At the SevenNet-0 (machine-learned potential) level, SrPbSn2O6 (space group R3) (-0.8% uniaxial strain along [0001]) shows an energy relative to the unstrained cell of 0.212 meV/atom and a uniaxial stress, positive in tension of -0.560 GPa.

According to DFT-PBEsol, ordered AlP0.5Sb0.5 (space group R3m) (under biaxial strain of +1.2% in the (0001) plane) has an energy relative to the unstrained cell of 2.989 meV/atom and a mean in-plane stress, positive in tension of 1.612 GPa.

At the DFT-PBEsol level, ScAl2N3 (space group I-4m2) (under uniaxial strain of -0.75% in the [100] direction) shows an energy relative to the unstrained cell of 0.520 meV/atom and a uniaxial stress, positive in tension of -1.801 GPa.

At the MACE-MPA-0 (machine-learned potential) level, tin monocarbide (SnC) (space group P3m1) (under biaxial strain of +0.8% in the (0001) plane) shows an energy relative to the unstrained cell of 1.587 meV/atom and a mean in-plane stress, positive in tension of 1.910 GPa.

At the DFT-PBEsol level, MgHgZnCdTe4 (space group Cm) (under biaxial strain of -3% in the (010) plane) shows an energy relative to the unstrained cell of 11.03 meV/atom and a mean in-plane stress, positive in tension of -1.692 GPa.

According to r2SCAN+D3(BJ), W3MoS3Se5 (space group P3m1) (under biaxial strain of -1% in the (0001) plane) has an energy relative to the unstrained cell of 3.259 meV/atom and a mean in-plane stress, positive in tension of -2.721 GPa.

At the DFT-r2SCAN level, ferroelectric LiNbO3 (space group R3c) (-0.5% biaxial strain in the (0001) plane) shows an energy relative to the unstrained cell of 0.382 meV/atom and a mean in-plane stress, positive in tension of -1.172 GPa.

According to PET-MAD-S 1.6 (machine-learned potential), ordered Sc0.75Al0.25N (space group C2/m) (+1.5% biaxial strain parallel to (001), zero out-of-plane strain) has an energy relative to the unstrained cell of 7.498 meV/atom and a mean in-plane stress, positive in tension of 7.289 GPa.